Simulation summary

compound, symmetry, functional, result
BiPt₂Se₃, P3̄m1, r²SCAN+rVV10, interband ε_2 at 0.5 eV 95; interband ε_2 at 0.75 eV 48; interband ε_2 at 1 eV 30; interband ε_2 at 1.25 eV 18; interband ε_2 at 1.5 eV 16; interband ε_2 at 2 eV 17
Sr2MgGa, Fm-3m, r2SCAN, interband ε_2 at 3 eV 4.6; interband ε_2 at 5 eV 2.7
Y₆GeAs₂Te₃, C2/m, r²SCAN+rVV10, interband ε_2 at 3 eV 8.5; interband ε_2 at 5 eV 10
Pd₂AuIn, Fm3̄m, r2SCAN, interband ε_2 at 3 eV 7.3; interband ε_2 at 5 eV 4.7
Sc₂HfNi₄Ge₂Si₂, Immm, r2SCAN, interband ε_2 at 3 eV 14; interband ε_2 at 5 eV 10
Sc2Cu2Ga, P4/mbm, r2SCAN, interband ε_2 at 3 eV 11; interband ε_2 at 5 eV 7.6
Pd₂AuAs, Cmcm, r2SCAN, interband ε_2 at 0.5 eV 79; interband ε_2 at 0.75 eV 70; interband ε_2 at 1 eV 42; interband ε_2 at 1.25 eV 29; interband ε_2 at 1.5 eV 22; interband ε_2 at 2 eV 18
Mg₂Ni₅GaB₂, P4/mbm, r2SCAN, interband ε_2 at 0.5 eV 61; interband ε_2 at 0.75 eV 43; interband ε_2 at 1 eV 44; interband ε_2 at 1.25 eV 29; interband ε_2 at 1.5 eV 19; interband ε_2 at 2 eV 15
Hf₃ZnN, C2/m, r2SCAN, interband ε_2 at 3 eV 15; interband ε_2 at 5 eV 7.1
PdPtCu₆, P4/mmm, r2SCAN, interband ε_2 at 0.5 eV 14; interband ε_2 at 0.75 eV 12; interband ε_2 at 1 eV 22; interband ε_2 at 1.25 eV 27; interband ε_2 at 1.5 eV 25; interband ε_2 at 2 eV 16
La₂Rh₄SnGe₃, P4̄m2, r2SCAN, interband ε_2 at 3 eV 11; interband ε_2 at 5 eV 9.0
Ta₈Nb, I4/mmm, r2SCAN, interband ε_2 at 0.5 eV 12; interband ε_2 at 0.75 eV 6.0; interband ε_2 at 1 eV 6.0; interband ε_2 at 1.25 eV 7.3; interband ε_2 at 1.5 eV 7.3; interband ε_2 at 2 eV 6.0